Calculated properties

RhAl (rhodium aluminide) (space group Pm3̄m)
functional: PBEsol on rescaled r²SCAN geometries
remark: not checked against measurements
bulk ballistic conductance per unit area along [100] at 300 K: 0.482 ×10¹⁵ S/m²

wurtzite AlN doped with 4.17% B on the cation sites, (0001)-oriented film at 0% biaxial strain, single Al₄₆B₂N₄₈ special quasirandom structure, monodomain
functional: r²SCAN+rVV10
clamped-ion piezoelectric coefficient e33: -0.44 C m⁻²
internal-strain contribution to the piezoelectric constant e33: 1.91 C m⁻²
clamped-ion component C33 of the elastic tensor: 485 GPa

gaseous MoCp(CO)(NO)
functional: r²SCAN-D4//ωB97X-V
spin-state energy of the triplet with respect to the singlet: 19.1 kJ mol⁻¹

reaction CH₃OH* + Cl* → CH₃O* + HCl* on the Ru(0001) surface
functional: optB88-vdW//rev-vdW-DF2
remark: not checked against measurements
surface reaction energy ΔE, each adsorbate in its own cell: 1.28 eV

(1̄11)-oriented monoclinic ZrO₂ with a hydroxylated surface holding 2.3 terminal OH, 2.3 bridged OH and 2.3 H₂O per square nanometre
functional: PBEsol ΔSCF on r²SCAN+rVV10 geometries
remark: its lab check passed, but had no case like this
EB(O 1s) (interior site ~5 Å deep, E_vac = 0, calibrated to one experimental line): 534.66 eV

an O vacancy near the interface of HfO2/SiO2 on Si(001), 0.3 Å into the Si from interface 1, the upper (001) face of Si against SiO2, total charge 0, reaction: Si-Si + H2 → Si-H + H-Si
functional: r2SCAN
remark: one path at one site in one model; only H's modes are counted; not checked against measurements
ZPE correction to Ea,fwd with ordinary hydrogen (protium): -0.041 eV
forward-barrier shift from zero-point motion with deuterium: -0.029 eV
zero-point correction to the reverse barrier with hydrogen: -0.092 eV
zero-point shift of the backward barrier, ²H: -0.065 eV
ΔE_ZPE (reaction, H): 0.051 eV
ZPE(final state) − ZPE(initial state), D isotope: 0.036 eV

amorphous-phase Ga₂O₃, Ga atom (with a share of the trapped electrons; neighbours O at 1.91, 1.93 and 2.07 Å; nearest metal Ga at 2.58 Å; 1.48 Å from the defect) at an O vacancy (charge 0; the missing O was bonded to 3 Ga; nearest metals Ga at 1.5 Å, Ga at 1.7 Å, Ga at 2.2 Å, Ga at 3.3 Å and Ga at 3.5 Å)
functional: HSE06 ΔSCF on r²SCAN geometries
remark: not checked against measurements; a learned potential made the glass
XPS chemical shift ΔEb of the Ga 2p level relative to its mean in the defect-free film: -0.09 eV

Si–N bond rupture upon H₃PO₄ attack on the silicon nitride model compound SiF₃-NH₂ in aqueous media, 3 additional explicit water molecules, 1 M etchant, associative mechanism
functional: LC-ωPBE-D3(BJ)/SMD//B3LYP-D4
remark: this method missed its lab check; the change with temperature is unreliable; another path, with a much lower barrier, may be taken instead; ωB97M-V's Si-N barriers are far below those from measured etch rates
common logarithm of the transition-state theory (TST) rate per bond per second in 1 molar etchant at 80 °C: 2.4
common logarithm of the transition-state theory (TST) rate per bond per second in 1 molar etchant at 160 °C: 4.4

Cu (space group Fm-3m), cleavage through a sheet of interstitial H in the (111) plane, 36.17 H per nm² or 2 per primitive cell of the plane, neutral cell, cut between atomic planes 2.06 Å apart
functional: RPBE on rescaled r²SCAN geometries
remark: not checked against measurements; the guests by themselves already part the crystal
change in rigid work of separation per H atom relative to the pure crystal: -0.43 eV
ideal cleavage strength (rigid separation, estimated at the opening where the r2SCAN stress peaks): -0.38 GPa
relative shift of the maximum traction from the pure-crystal value, estimated at the opening of maximum traction in r2SCAN: -102.2 %

NiSi2, A step (close-packed, with a square microfacet) on the (111) surface, fluorite structure, unreconstructed, terrace ending in a whole Si-Ni-Si layer, one layer high, from the vicinal (223) surface with terraces 15.4 Å wide, second lowest-energy edge termination in PBEsol at midway chemical potentials, whose least coordinated atom is Si with 5 neighbours, with 1 more Si atom per period than the crystal and its terraces would have
functional: PBEsol
remark: rough, as it depends on the slab's thickness; such dipoles came out smaller than the few measured ones
step-induced dipole moment μ per edge repeat (μ > 0 lowers the work function): -0.119 D

Ta substituting for Al at the (101)[010] symmetric tilt grain boundary in θ-CuAl2, 4.34 solute atoms per nm²
functional: r2SCAN
remark: a lower structure of the clean boundary exists
smallest distance between an tantalum atom and any copper atom: 2.75 Å
smallest distance between an tantalum atom and any aluminum atom: 2.78 Å
additional expansion perpendicular to the boundary plane vs. the clean boundary: 0.02 Å

the aqueous equilibrium [Pd(H2O)4]²⁺ + C5H7O2⁻ ⇌ [Pd(C5H7O2)(H2O)2]⁺ + 2 H2O, ligand, in any protonation state: acetylacetonate
functional: r²SCAN-D4/SMD//B3LYP-D4 with no outer waters
remark: the same calculation in ωB97M-V/SMD missed its lab check; the method's mean absolute error on like measurements is 8.8 log units; a structure keeps a stray imaginary mode
log K for binding at 25 °C: 30.8

rutile tin dioxide, Ga_Sn
functional: r²SCAN with HSE06 band edges + a polaron self-interaction correction
remark: such peaks were too low in GaN; this method missed its lab check on levels
photoluminescence peak energy for radiative recombination of a conduction-band electron with the defect in charge state 0: 0.92 eV

amorphous HfO2 with 6.7 OH per nm², reaction [C4H9N]H* + Hf(NMe2)4 → [C4H9N]Hf(NMe2)3* + HNMe2 (Hf(NMe2)4 = tetrakis(dimethylamido)hafnium) at a full inhibitor layer of butylamine (bound by BuNH2 + OH* → C4H10N* + H2O; 4.2 per nm²), 1.19 nm² cell, gas at 10 Pa
functional: transition-state theory on rev-vdW-DF2//r²SCAN+rVV10
remark: not checked against measurements; one patch of a glass that a learned potential made; with estimated vibrations
base-10 logarithm of the per-site net rate in s⁻¹ at 150 °C, assuming no competing reactions: -31.0
base-10 logarithm of the per-site net rate in s⁻¹ at 250 °C, assuming no competing reactions: -26.5
base-10 logarithm of the per-site net rate in s⁻¹ at 350 °C, assuming no competing reactions: -23.5

vitreous Al₂O₃, reaction Al-O + HBr → Al-Br + H-O of one molecule with one Al-O bond, one representative bond, d(Al–O) = 1.74 Å, forming ∠Al–O–Al = 114° and 116°, attacked Al bound to 4 O, leaving O to 3 Al
functional: r²SCAN+rVV10
remark: barely checked against measurements; a learned potential made the glass; other bonds change too; probably about 0.2 eV too low, to judge by coupled cluster on molecules; the search is unsure in glasses with a metal; the highest of 2 saddles; the attacked bond doesn't fully break; a higher saddle may lie on the way; the search may have missed a lower form
energy of the activated complex relative to the free gas and the bare glass: 2.76 eV

(101) surface of α-cristobalite SiO₂ with a single-silanol density of 4.9 nm⁻², C atom (in a molecule with no bond to the surface; bonded to 3 H and C; C-C 1.51 Å; one of 3 alike) of intact adsorbed Hf(NEtMe)4, adsorption density 0.61 nm⁻²
functional: PBEsol ΔSCF on r²SCAN+rVV10 geometries
remark: not checked against measurements; at best metastable, as a reacted form is lower
C 1s binding energy shift relative to C bonded to 3 H and one C in gas-phase Hf(NEtMe)4: -0.30 eV

vacuum-separated Hf₀.₅Zr₀.₅O₂ (1̄01) slab containing 8 cation layers and constructed from the monoclinic structure (space group P21/c), Hf and Zr ordered in alternating planes, 1 × (O → 2 F) per face per 35 Å² surface cell
functional: one-shot HSE06 on r²SCAN+rVV10 orbitals and geometries
remark: not checked against measurements
surface formation energy (mean of both faces, relative to the crystal and free HF and H2O at 0 K): 0.17 J m-2
energy with respect to the bulk monoclinic (P21/c) phase and isolated HF and H₂O molecules at 0 K: 45.3 meV per cation
E(products) − E(reactants) per O replaced by 2 F when the clean slab reacts with HF and liberates H₂O: -2.730 eV
ionization energy shift with respect to the bare film (referenced to the bulk band edge, average of both faces): 1.95 eV

amorphous Ga-Zn-O with Ga:Zn = 1:5, H atom (of a hydroxyl; nearest O at 0.988 and 1.80 Å; its O has Zn at 1.93 Å (which has 4 O), Zn at 2.06 Å (4 O)) at interstitial H (charge -1; as a hydroxyl; nearest metals Zn at 2.4 Å, Zn at 2.4 Å, Zn at 2.6 Å, Zn at 2.6 Å and Zn at 3.3 Å)
functional: LAK on r²SCAN geometries
remark: such values missed their lab check, which had only other elements; a learned potential made the glass; it may ionize in a larger cell; metals trap two of the electrons, and in HSE06 such forms are almost never as stable as charge +1; includes a lasting rearrangement of the glass
electric quadrupole coupling constant C_Q of the ²H nucleus: 0.227 MHz
EFG tensor asymmetry: 0.03

bare cobalt(0001), reaction Ru(EtCp)2 → C14H17Ru* + H* (by C-H scission; Ru(EtCp)2 = bis(ethylcyclopentadienyl)ruthenium) at a full inhibitor layer of aniline (bound by aniline → C6H6N* + ½ H2; 2.0 per nm²), less one molecule per cell,, lateral cell area 1.47 nm², under 10 Pa of gas
functional: transition-state theory on optB88-vdW//r²SCAN+rVV10
remark: not checked against measurements; an unconfirmed saddle; assumes that the H is carried off; with estimated vibrations
base-10 logarithm of the per-site net rate in s⁻¹ at 150 °C, assuming no competing reactions: 4.2
base-10 logarithm of the per-site net rate in s⁻¹ at 250 °C, assuming no competing reactions: 4.1
base-10 logarithm of the per-site net rate in s⁻¹ at 350 °C, assuming no competing reactions: 4.0

amorphous In-Ga-Zn-O (In:Ga:Zn = 3:2:1), Zn atom (bonded to 4 O; to 5 O without the defect; 3.18 Å from the defect) at an O vacancy holding two H (charge +2; as one H on metal and a hydroxyl; the missing O was bonded to 2 In and 1 Zn; nearest metals In at 1.9 Å, Zn at 2.3 Å, In at 2.6 Å, Ga at 2.9 Å and Ga at 3.3 Å)
functional: r2SCAN
remark: not checked against measurements; a learned potential made the glass; without the cell's charged background, about 0.2 eV higher per unit of positive charge; with the core hole its sign may differ
initial-state contribution to the Zn 1s binding energy shift from the average over Zn atoms in the defect-free film: -0.31 eV
initial-state zinc 1s core-electron binding energy minus that of the same atom without the defect: 0.42 eV

the reactant complex of the gas-phase ligand exchange Ti(CH3)2Cp2 + AlH3 → TiH(CH3)Cp2 + AlH2(CH3), singlet
functional: ωB97X-D3(BJ)
r(Al–C) for the bond made in the reaction: 2.34 Å
Al-C Mayer bond order (bond formed by the reaction): 0.38

amorphous In-Ga-O with In:Ga = 1:2, O atom (bonded to 3 Ga; 3.04 Å from the defect) at an O vacancy (charge +2; the missing O was bonded to 1 In and 2 Ga; nearest metals Ga at 1.7 Å, Ga at 1.9 Å, In at 2.2 Å, In at 3.2 Å and Ga at 3.5 Å)
functional: HSE06 on r²SCAN geometries
remark: such values missed their lab check; a learned potential made the glass
¹⁷O C_Q: 5.84 MHz

cyclo[CH₂CH₂CH₂CH₂CHCH](ads) on TiSi(210) (Si-terminated, axis convention b < c < a)
functional: RPBE//rev-vdW-DF2
remark: the same calculation in rev-vdW-DF2 missed its lab check
adsorption energy, with more negative values meaning stronger binding: 0.08 eV
formation energy relative to CH₄(g) and H₂(g): 6.10 eV

SiH₄* + Cl* → SiH₃* + HCl* over Mo(110) at an Cl precoverage of 8.9 per nm², A = 1.12 nm²
functional: rev-vdW-DF2
remark: this method missed its lab check on clean surfaces' barriers; the layer rearranges into a higher form than its reference, and a lower one may exist; a lower path, on which other bonds change too, may exist; only an estimate, as no saddle converged
Ea of the reverse step, with the products adsorbed apart as the reference: 1.11 eV

gas-phase dissociative ionization e⁻ + ZnMe(CF3) → ZnMe + CF3⁺ + 2 e⁻
functional: CCSD(T)//ωB97X-D3(BJ)
remark: not checked against measurements
0 K thermochemical limit for the reaction: 12.40 eV

TiN (100), bare, reaction [C4H7O]* + Mo(cht)(CO)3 → [C4H7O]Mo(cht)(CO)2* + CO (Mo(cht)(CO)3 = tricarbonyl(cycloheptatriene)molybdenum) at a full inhibitor layer of butanal (bound by butanal → C4H7O* + ½ H2; 5.6 per nm²), lateral cell area 1.78 nm², under 10 Pa of gas
functional: transition-state theory on r²SCAN+rVV10
remark: not checked against measurements; a spectator ligand has slipped on or left its metal; its electronic state is in doubt; with estimated vibrations
Arrhenius Ea of the reaction from the adsorbed state at 250 °C: 2.92 eV
log10(A / s⁻¹) for the reaction from the adsorbed state at 250 °C: 10.8
common logarithm of the forward reaction rate coefficient (per second, from the adsorbed state) at 250 °C: -17.3

first-order saddle point on the gas-phase protolysis pathway from MoF₅ + HI to MoF₄I + HF, doublet-state reaction
functional: ωB97X-D3(BJ)
magnitude of the imaginary vibrational frequency: 810 cm^-1
q_Hirshfeld (first reactant fragment): -0.10 e
net unpaired spin population on the atoms from the first reactant: 0.98

diamond cubic Si (space group Fd-3m), Al on Si's site next to a vacancy of Si, net spin 0 μB at charge +1 and 1 μB at charge 0
functional: HISS
remark: such values missed their lab check
photon energy of vertical emission on electron capture at charge +1, if radiative: 0.99 eV
vertical photoionization energy for electron emission from charge state 0: 1.16 eV
vertical emission energy for radiative hole capture at charge state 0: 0.26 eV
vertical photoionisation energy for hole release from charge state +1: 0.43 eV

zinc-blende SiGe, Hᵢ–Fᵢ pair, an ordered alloy, charge 0, atom: Si with 1 F at 1.71 Å, 1 H at 1.75 Å and 3 Ge at 2.39 to 2.40 Å, 1.7 Å from the defect
functional: HSE06 ΔSCF on r²SCAN geometries
remark: such values missed their lab check; one k-point can split like atoms by about 0.3 eV; the frozen core may make Si's shifts 10 to 20% too large
binding-energy shift of the Si 2p photoemission peak from its position in the defect-free material: 0.73 eV

shorted metal-ferroelectric-metal structure of Pca2_1 Hf₀.₅Zr₀.₅O₂(001) with W(110) as top and bottom electrodes, 8 cation planes thick, ordered alloy, bcc W strained to fit the film, abrupt single-domain model, polarization counted from cubic fluorite, with 1/2 O removed and 1/2 N added for each outermost cation at its top interface, polarized away from the top interface, planes counted from the interface that the polarization points away from
functional: r²SCAN+rVV10
remark: not checked against measurements
layer-resolved density of states at EF for cation layer 1: 0.095 per eV per cation
layer-resolved density of states at EF for cation layer 2: 0.0045 per eV per cation
layer-resolved density of states at EF for cation layer 3: 0.00025 per eV per cation
layer-resolved density of states at EF for cation layer 4: 2.2e-05 per eV per cation
layer-resolved density of states at EF for cation layer 5: 4.9e-05 per eV per cation
layer-resolved density of states at EF for cation layer 6: 0.00058 per eV per cation

Cl occupying the oxygen site in a-InGaZnO₄, oxygen position formerly bound to gallium (1.86 Å), zinc (1.97 Å) and indium (2.21 Å)
functional: r2SCAN
remark: a learned potential made the glass; not checked against measurements; one site in one model; in a larger cell the conduction band may take its electrons; includes a lasting rearrangement of the glass
charge-state transition level (-/+) under the CBM: -0.76 eV

gaseous SiCl3(OH), name: trichloro(hydroxy)silane
functional: ωB97X-D3(BJ)
maximum Cl-Si-O angle: 111 degrees